Simulation summary

crystal, symmetry, case, method, remark, formation energy [eV]
Mg2GeSiO6, R3, "neutral Mg vacancy (site 2 of 2), 40-atom cell, from the pure elements", vdW-DF2, doubtful: it includes the strain energy of another functional's geometry, 8.6
BaSrTi2O6, P4mm, "neutral Ti vacancy (5-fold site), 30-atom cell, from the pure elements", PBE, -, 14.2
trigonal ordered Zr₀.₅Ti₀.₅SSe, #164, "neutral vacant sulfur site (Va_S), 24-atom cell, from the pure elements", PBE+D3(BJ), -, 3.8
trigonal Hf₄Al₂CN, #164, "neutral vacant carbon site (Va_C), 32-atom cell, from the pure elements", PET-OMat-S (machine-learned potential), -, 3.1
monoclinic NiAl₅, #10, "neutral antisite nickel on the aluminum sublattice (Ni_Al) (next to 8 Al and 4 Ni), 36-atom cell, Al-rich", WC, doubtful: it includes the strain energy of another functional's geometry, -0.2
hexagonal ReB2, P63/mmc, "neutral O interstitial, 54-atom cell, Re-rich", SevenNet-0 (machine-learned potential), -, 3.4
rock-salt yttrium arsenide, -, "neutral native yttrium interstitial (Yᵢ), 32-atom cell, Y-rich", LDA, doubtful: it includes the strain energy of another functional's geometry, 3.5
α-PbO2-type SnO2, Pbcn, "neutral Sn interstitial, 48-atom cell, O-rich", PBEsol, -, 11.2
InGa3P2As2, Pmm2, "neutral Ga vacancy (next to 2 As and 2 P), under +1% of biaxial strain in the (001) plane ({001} on the underlying tetragonal axes), 32-atom cell, from the pure elements", PBEsol, -, 3.7
monoclinic ordered CdS₀.₅Se₀.₅, #8, "neutral native sulfur interstitial (Sᵢ), 36-atom cell, from the pure elements", SCAN, doubtful: it includes the strain energy of another functional's geometry, 1.1
hexagonal Nb₆AlSiC₄, #187, "neutral vacant aluminum site (Va_Al), 48-atom cell, from the pure elements", r²SCAN, -, 2.9
trigonal ordered GaSe₀.₇₅S₀.₂₅, #156, "neutral lithium at an interstitial site (Liᵢ), 32-atom cell, from the pure elements", LAK, doubtful: it includes the strain energy of another functional's geometry, 0.3
MgScB4, Pmmm, "neutral Sc-on-Mg antisite, 24-atom cell, from the pure elements", LDA, doubtful: it includes the strain energy of another functional's geometry, -2.5
hexagonal ordered Zr₀.₅Ti₀.₅N, #187, "neutral oxygen at an interstitial site (Oᵢ), 36-atom cell, from the pure elements", PBEsol, -, 0.1
rhombohedral LiSbBr₄, #166, "neutral antisite antimony on the lithium sublattice (Sb_Li), 24-atom cell, from the pure elements", LDA, doubtful: it includes the strain energy of another functional's geometry, 0.8
YIn2N3, P-3m1, "neutral Y vacancy, 24-atom cell, from the pure elements", PBE, doubtful: it includes the strain energy of another functional's geometry, 7.8
tetragonal VTaC₂, #123, "neutral vacant carbon site (Va_C) (next to 4 Ta and 2 V), 32-atom cell, from the pure elements", MACE-MPA-0 (machine-learned potential), -, 0.0
monoclinic ordered SnS₁.₂₅Se₀.₇₅, #8, "neutral vacant selenium site (Va_Se) (site 2 of 3), 24-atom cell, from the pure elements", SevenNet-0+D3(BJ) (machine-learned potential), -, 1.4
monoclinic Na₃Li₃CdBr₈, #12, "neutral antisite cadmium on the sodium sublattice (Cd_Na) (site 1 of 2), 30-atom cell, from the pure elements", r²SCAN, -, 3.6
trigonal Ti₂SnCN₂, #156, "neutral vacant nitrogen site (Va_N) (next to 6 Ti), 24-atom cell, from the pure elements", PBE, doubtful: it includes the strain energy of another functional's geometry, 3.6
KFe2S3, Cmcm, "neutral Fe interstitial, 24-atom cell, from the pure elements", PBEsol, doubtful, 1.0
wurtzite boron nitride, -, "neutral antisite nitrogen on the boron sublattice (N_B), 36-atom cell, N-rich", PBE+D3, doubtful: it includes the strain energy of another functional's geometry, 6.5
HfTa2Mo2C5, C2/m, "neutral Ta vacancy, 30-atom cell, from the pure elements", PBE, -, 4.5
aluminum arsenide (AlAs), -, "neutral native arsenic interstitial (Asᵢ), 54-atom cell, As-rich", PBE, doubtful, 3.3
monoclinic SnMgO₂, #11, "neutral vacant tin site (Va_Sn), 32-atom cell, from the pure elements", SevenNet-l3i5+D3(BJ) (machine-learned potential), -, 3.0
Fe4Si3Ge, R3, "neutral Fe-on-Si antisite, 32-atom cell, from the pure elements", MACE-MPA-0+D3(BJ) (machine-learned potential), -, 1.9
rhombohedral Mg₂AgCuSb₂, #160, "neutral antisite antimony on the silver sublattice (Sb_Ag), 24-atom cell, from the pure elements", PBE, -, 2.1
monoclinic ordered Ge₀.₇Si₀.₃, #8, "neutral vacant germanium site (Va_Ge) (site 1 of 4), 30-atom cell, Ge-rich", LDA, doubtful: it includes the strain energy of another functional's geometry, 2.7
orthorhombic Ga₂AlPAs₂, #44, "neutral antisite gallium on the aluminum sublattice (Ga_Al), 30-atom cell, from the pure elements", PBEsol, -, 0.3
rhombohedral ordered LiTa₀.₅Nb₀.₅O₃, #146, "neutral antisite niobium on the tantalum sublattice (Nb_Ta), 40-atom cell, from the pure elements", PBE, -, 0.4
trigonal ordered CuGa₀.₅In₀.₅O₂, #164, "neutral antisite gallium on the copper sublattice (Ga_Cu), 32-atom cell, from the pure elements", PET-OMat-S (machine-learned potential), -, 0.0
A-type Y2O3, P-3m1, "neutral O interstitial, 30-atom cell, O-rich", PBE, doubtful: it includes the strain energy of another functional's geometry, 0.8